Calculated properties

One impact of a neutral 15 eV He atom on bare W(100) (incident along the normal, on a line that passes 1.18 Å from W at the top and 1.79 Å from W at the top, slab at 0 K, depths below the host's highest atom, negative above it) was studied in r2SCAN molecular dynamics (remark: one trajectory, not a mean), where its gain in potential energy (at 0.5 fs) equals 0.05 eV, its gain in potential energy (at 2.9 fs) equals 0.18 eV, its gain in potential energy (at 5.3 fs) equals 0.50 eV, its gain in potential energy (at 7.8 fs) equals 1.46 eV, its gain in potential energy (at 10.5 fs) equals 5.43 eV and its gain in potential energy (at 11.1 fs) equals 6.38 eV.

Within r2SCAN molecular dynamics, one impact of a neutral 14.3 eV Xe atom on bare Pt(111) surface (incident at 45° from the normal, on a line that passes 1.37 Å from Pt at the top and 0.74 Å from Pt at the top, slab at 0 K, depths below the host's highest atom, negative above it) (remark: one trajectory, not a mean) is found to have a gain in potential energy (at 337.4 fs) of 1.89 eV.

One impact of a neutral 36 eV Ar atom on graphite(0001) surface (incident along the normal, on a line that passes 0.08 Å from C at the top and 1.36 Å from C at the top, slab at 0 K, depths below the host's highest atom, negative above it) was studied in r2SCAN molecular dynamics (remark: one trajectory, not a mean), where its gain in potential energy (at 65.7 fs) equals 19.35 eV, its gain in potential energy (at 78.4 fs) equals 15.56 eV, its gain in potential energy (at 88 fs) equals 13.14 eV, its gain in potential energy (at 97.8 fs) equals 15.98 eV and its gain in potential energy (at 139.9 fs) equals 12.78 eV.

Within r2SCAN molecular dynamics, the recoil ejection of SiCl3 from the surface of H-terminated Si(111) (one H per surface Si) after addition of 2.6 HCl per nm² (kick along the outward normal to the group SiCl3 as a whole, which has 1 Si-Si bond to the surface and whose Si lies 0.82 Å below the highest atom, 1.15 nm² cell at 0 K, one trajectory after a recoil of 4.052 eV) is found to have a gain in potential energy (at 22.79 fs) of 0.54 eV, a gain in potential energy (at 46.99 fs) of 1.35 eV, a gain in potential energy (at 77.79 fs) of 2.43 eV and a gain in potential energy (at 123.99 fs) of 3.37 eV.

Within r2SCAN molecular dynamics, the recoil ejection of SiH from the surface of slab of Si0.5Ge0.5(100)-(2×1) with one H at each end of every surface dimer (kick along the outward normal to the group SiH as a whole, which has 3 Si-Ge bonds to the surface and whose Si lies 1.47 Å below the highest atom, 1.22 nm² cell at 0 K, one trajectory after a recoil of 8.318 eV) is found to have a gain in potential energy (at 7.36 fs) of 1.00 eV, a gain in potential energy (at 15.29 fs) of 2.99 eV, a gain in potential energy (at 24.3 fs) of 4.67 eV, a gain in potential energy (at 35.74 fs) of 5.43 eV, a gain in potential energy (at 50.16 fs) of 5.64 eV and a gain in potential energy (at 68.51 fs) of 6.29 eV.

Within r2SCAN molecular dynamics, one impact of a neutral 5 eV O atom on bare monoclinic HfO2(-111) slab (incident along the normal, aimed at a point 0.1 Å from the highest Hf atom, on a line that passes 1.69 Å from O at the top and 0.10 Å from Hf 0.9 Å below the top, slab at 0 K, depths below the host's highest atom, negative above it) (remark: the total energy wasn't well conserved; one trajectory, not a mean) is found to have a gain in potential energy (at 1.2 fs) of -0.05 eV, a gain in potential energy (at 9.2 fs) of -0.16 eV, a gain in potential energy (at 17.1 fs) of -0.47 eV, a gain in potential energy (at 24.7 fs) of -0.93 eV, a gain in potential energy (at 34.5 fs) of 3.96 eV and a gain in potential energy (at 45.4 fs) of -1.26 eV.

One impact of a neutral 15 eV Ar atom on rearranged form of amorphous Si3N4 with NH2 and NH (incident along the normal, aimed at a point 0.1 Å from the middle of the widest gap between the top atoms, on a line that passes 1.87 Å from H 2.1 Å below the top and 0.54 Å from N 3.1 Å below the top, slab at 0 K, depths below the host's highest atom, negative above it) was studied in r2SCAN molecular dynamics (remark: the total energy wasn't well conserved; one trajectory, not a mean; a learned potential made the glass), where its gain in potential energy (at 378.2 fs) equals 2.49 eV.

Within r2SCAN molecular dynamics, one impact of a neutral 15 eV Ar atom on bare Mo(110) surface (incident along the normal, aimed at a point 0.1 Å from the highest Mo atom, on a line that passes 0.10 Å from Mo at the top and 1.47 Å from Mo 2.1 Å below the top, slab at 0 K, depths below the host's highest atom, negative above it) (remark: one trajectory, not a mean) is found to have a gain in potential energy (at 69.6 fs) of 5.74 eV, a gain in potential energy (at 83.6 fs) of 5.78 eV, a gain in potential energy (at 124.3 fs) of 7.67 eV and a gain in potential energy (at 292.3 fs) of 4.89 eV.

Within r2SCAN molecular dynamics, the recoil ejection of Cu from the surface of initially clean Cu(111) with 13.7 H atoms added per nm² (kick along the outward normal to the Cu atom, which has 9 Cu-Cu and 3 Cu-H bonds to the surface and lies 0.79 Å below the highest atom, 0.66 nm² cell at 0 K, one trajectory after a recoil of 5.653 eV) is found to have a gain in potential energy (at 130.55 fs) of 4.97 eV and a gain in potential energy (at 174.55 fs) of 5.15 eV.

One impact of a neutral 25 eV Ar atom on one-layer-thick 2D MoS2 (incident along the normal, on a line that passes 0.98 Å from S at the top and 1.12 Å from Mo 1.6 Å below the top, slab at 0 K, depths below the host's highest atom, negative above it) was studied in r2SCAN molecular dynamics (remark: one trajectory, not a mean), where its gain in potential energy (at 72 fs) equals 15.84 eV, its gain in potential energy (at 92.3 fs) equals 18.10 eV, its gain in potential energy (at 109.3 fs) equals 16.46 eV, its gain in potential energy (at 140 fs) equals 11.73 eV, its gain in potential energy (at 155.1 fs) equals 9.57 eV and its gain in potential energy (at 196 fs) equals 12.23 eV.

Within r2SCAN molecular dynamics, the recoil ejection of O from the surface of pristine (100) facet of MgO (kick 25° from the outward normal at a random open azimuth to the O atom, which has 5 O-Mg bonds to the surface and is outermost, 1.41 nm² cell at 0 K, one trajectory after a recoil of 13.17 eV) is found to have a gain in potential energy (at 5.06 fs) of 1.14 eV, a gain in potential energy (at 9.69 fs) of 2.92 eV, a gain in potential energy (at 14.81 fs) of 4.75 eV, a gain in potential energy (at 20.61 fs) of 6.21 eV, a gain in potential energy (at 27.19 fs) of 7.41 eV and a gain in potential energy (at 35.82 fs) of 8.60 eV.